First-principles data

At the scalar-relativistic r²SCAN level, a free pair of neutral rubidium and hafnium atoms (lowest electronic state found, relative to the separate atoms) (remark: not checked against measurements) shows a two-body interaction energy at 0.35 Å separation of 9065.9 eV, a two-body interaction energy at 0.4 Å separation of 6195.3 eV, a two-body interaction energy at 0.45 Å separation of 4369.9 eV, a two-body interaction energy at 0.5 Å separation of 3134.6 eV, a two-body interaction energy at 0.6 Å separation of 1640.3 eV and a two-body interaction energy at 0.7 Å separation of 921.9 eV.
At the scalar-relativistic PBE0 level, a free pair of neutral fluorine and lutetium atoms (lowest electronic state found, relative to the separate atoms) (remark: not checked against measurements) shows a two-body interaction energy at 0.5 Å separation of 926.7 eV, a two-body interaction energy at 0.6 Å separation of 503.0 eV, a two-body interaction energy at 0.7 Å separation of 278.0 eV, a two-body interaction energy at 0.8 Å separation of 157.4 eV, a two-body interaction energy at 0.9 Å separation of 91.32 eV and a two-body interaction energy at 1 Å separation of 53.67 eV.
According to scalar-relativistic LDA, a free pair of neutral boron and sulfur atoms (lowest electronic state found, relative to the separate atoms) (remark: not checked against measurements) has a two-body interaction energy at 1.3 Å separation of -3.572 eV and a two-body interaction energy at 1.4 Å separation of -5.733 eV.
According to scalar-relativistic LDA, an isolated pair of neutral Zn and Ba atoms (lowest electronic state found, relative to the separate atoms) (remark: not checked against measurements) has a two-body interaction energy at 0.7 Å separation of 768.0 eV, a two-body interaction energy at 0.8 Å separation of 459.4 eV, a two-body interaction energy at 0.9 Å separation of 277.3 eV, a two-body interaction energy at 1 Å separation of 172.5 eV, a two-body interaction energy at 1.1 Å separation of 111.1 eV and a two-body interaction energy at 1.2 Å separation of 73.66 eV.
At the scalar-relativistic Hartree-Fock level, a free pair of neutral argon and rhodium atoms (lowest electronic state found, relative to the separate atoms) (remark: not checked against measurements) shows a two-body interaction energy at 2 Å separation of 3.029 eV, a two-body interaction energy at 2.2 Å separation of 1.538 eV, a two-body interaction energy at 2.4 Å separation of 0.843 eV, a two-body interaction energy at 2.6 Å separation of 0.502 eV, a two-body interaction energy at 2.8 Å separation of 0.321 eV and a two-body interaction energy at 3 Å separation of 0.213 eV.
According to scalar-relativistic Hartree-Fock, an isolated pair of neutral Co and Tc atoms (lowest electronic state found, relative to the separate atoms) (remark: not checked against measurements) has a two-body interaction energy at 1.2 Å separation of 43.91 eV, a two-body interaction energy at 1.3 Å separation of 29.61 eV, a two-body interaction energy at 1.4 Å separation of 21.51 eV, a two-body interaction energy at 1.5 Å separation of 16.26 eV, a two-body interaction energy at 1.6 Å separation of 12.04 eV and a two-body interaction energy at 1.8 Å separation of 6.416 eV.
At the scalar-relativistic PBE0 level, a free pair of neutral zinc and indium atoms (lowest electronic state found, relative to the separate atoms) (remark: not checked against measurements) shows a two-body interaction energy at 2.2 Å separation of 0.694 eV, a two-body interaction energy at 2.4 Å separation of 0.028 eV and a two-body interaction energy at 2.6 Å separation of -0.240 eV.
At the scalar-relativistic PBE0 level, an isolated pair of neutral Br and Cs atoms (lowest electronic state found, relative to the separate atoms) (remark: not checked against measurements) shows a two-body interaction energy at 0.7 Å separation of 952.8 eV, a two-body interaction energy at 0.8 Å separation of 580.7 eV, a two-body interaction energy at 0.9 Å separation of 368.7 eV, a two-body interaction energy at 1 Å separation of 245.0 eV, a two-body interaction energy at 1.1 Å separation of 167.9 eV and a two-body interaction energy at 1.2 Å separation of 117.0 eV.
At the scalar-relativistic ωB97M-V level, a free pair of neutral fluorine and lead atoms (lowest electronic state found, relative to the separate atoms) (remark: not checked against measurements) shows a two-body interaction energy at 0.6 Å separation of 645.4 eV, a two-body interaction energy at 0.7 Å separation of 377.2 eV and a two-body interaction energy at 0.8 Å separation of 229.2 eV.
According to scalar-relativistic ωB97M-V, a free pair of neutral carbon and mercury atoms (lowest electronic state found, relative to the separate atoms) (remark: not checked against measurements) has a two-body interaction energy at 0.5 Å separation of 772.4 eV, a two-body interaction energy at 0.6 Å separation of 434.7 eV, a two-body interaction energy at 0.7 Å separation of 249.2 eV, a two-body interaction energy at 0.8 Å separation of 146.5 eV, a two-body interaction energy at 0.9 Å separation of 88.49 eV and a two-body interaction energy at 1 Å separation of 54.55 eV.
According to scalar-relativistic PBE0, a free pair of neutral manganese and barium atoms (lowest electronic state found, relative to the separate atoms) (remark: not checked against measurements) has a two-body interaction energy at 2.2 Å separation of 1.125 eV, a two-body interaction energy at 2.4 Å separation of 0.604 eV and a two-body interaction energy at 2.6 Å separation of 0.319 eV.
At the scalar-relativistic MP2 level, a free pair of neutral sulfur and iodine atoms (lowest electronic state found, relative to the separate atoms) (remark: not checked against measurements) shows a two-body interaction energy at 1 Å separation of 154.0 eV, a two-body interaction energy at 1.1 Å separation of 105.2 eV, a two-body interaction energy at 1.2 Å separation of 71.35 eV, a two-body interaction energy at 1.3 Å separation of 47.32 eV, a two-body interaction energy at 1.4 Å separation of 30.41 eV and a two-body interaction energy at 1.5 Å separation of 18.75 eV.
According to scalar-relativistic Hartree-Fock, a free pair of neutral beryllium and hafnium atoms (lowest electronic state found, relative to the separate atoms) (remark: not checked against measurements; lacks spin-orbit coupling, which matters here) has a two-body interaction energy at 2.2 Å separation of 0.136 eV.
At the scalar-relativistic MP2 level, a single gas-phase pair of neutral Br atoms (lowest electronic state found, relative to the separate atoms) (remark: not checked against measurements) shows a two-body interaction energy at 0.6 Å separation of 1098.5 eV, a two-body interaction energy at 0.7 Å separation of 614.0 eV, a two-body interaction energy at 0.8 Å separation of 368.0 eV, a two-body interaction energy at 0.9 Å separation of 233.6 eV, a two-body interaction energy at 1 Å separation of 153.2 eV and a two-body interaction energy at 1.1 Å separation of 101.3 eV.
At the scalar-relativistic ωB97M-V level, a free pair of neutral technetium and lead atoms (lowest electronic state found, relative to the separate atoms) (remark: not checked against measurements; lacks spin-orbit coupling, which matters here) shows a two-body interaction energy at 1.8 Å separation of 9.535 eV, a two-body interaction energy at 2 Å separation of 2.755 eV, a two-body interaction energy at 2.2 Å separation of -0.387 eV and a two-body interaction energy at 2.4 Å separation of -1.524 eV.
According to scalar-relativistic ωB97M-V, a free pair of neutral krypton and tellurium atoms (lowest electronic state found, relative to the separate atoms) (remark: not checked against measurements) has a two-body interaction energy at 0.3 Å separation of 10980.5 eV, a two-body interaction energy at 0.35 Å separation of 7509.8 eV, a two-body interaction energy at 0.4 Å separation of 5229.2 eV, a two-body interaction energy at 0.45 Å separation of 3701.6 eV, a two-body interaction energy at 0.5 Å separation of 2710.6 eV and a two-body interaction energy at 0.6 Å separation of 1566.4 eV.